compound & case & functional & remark & result \\
\hline
low-cristobalite SiO2(101) (single-silanol coverage: 4.9 nm⁻²) & band of the bend of OH bonded to Si (the higher in wavenumber of 2 such; one mode per cell) at the reacting site after the step O-SiH3* + H2O → O-SiH2(OH)* + H2 (earlier: SiH3(NiPr2) binds at O-H and loses NiPr2 as HNiPr2), 1.6 nm² cell & PBEsol & not checked against measurements; the product may have lower forms; rough, from few k-points & infrared band strength per cell, summed over the two in-plane axes 120 km/mol \\
β-Si3N4(0001) covered with NH2 (6.0 nm⁻²) and NH (6.0 nm⁻²) & band of the bend of NH bonded to two Si (the higher in wavenumber of 2 such; 2 modes per cell) at the reacting site before the step N-H* + MoCl5 → N-MoCl4* + HCl, 1.5 nm² cell & PBEsol & not checked against measurements & out-of-plane IR intensity per cell 18 km/mol \\
adsorbate-free Si(001)-(2x1) & band of the wag of PH2 bonded to Ge (one mode per cell) at the reacting site after the step PH3(g) → PH2* + H* (at the two atoms of one dimer (bare Ge and bare Ge)), 2.4 nm² cell & rev-vdW-DF2 & not checked against measurements; the product may have lower forms & out-of-plane IR intensity per cell 1.8 km/mol \\
hydroxylated monoclinic HfO2(-111) slab carrying 2.3 bridging and 2.3 terminal OH groups per square nanometer & band of the bend of OH bonded to Hf (3 modes per cell) at the reacting site before the step O-H* + HfI4 → O-HfI3* + HI, 1.3 nm² cell & r²SCAN+rVV10 & not checked against measurements & out-of-plane IR intensity per cell 90 km/mol \\
hydroxyl-covered (0001) face of alpha-Al2O3 with 15.3 bridged OH groups/nm² & band of the rock of CH3 bonded to Si (mixed with the bend of OH bonded to two Al; the 2nd highest in wavenumber of 3 such; 2 modes per cell) at the reacting site after the step O-H* + SiMe3Cl → O-SiMe3* + HCl, 1.4 nm² cell & PBEsol & not checked against measurements; the product may have lower forms; rough, from few k-points & infrared band strength per cell, summed over the two in-plane axes 200 km/mol \\
H-terminated Ge(110) (apart from the reaction site) & band of the wag of PH2 bonded to Ge (one mode per cell) at the reacting site after the step PH3(g) → PH2* + H* (at two bonded surface atoms (bare Ge and bare Ge)), 1.4 nm² cell & rev-vdW-DF2 & not checked against measurements; the product may have lower forms & out-of-plane IR intensity per cell 2.7 km/mol \\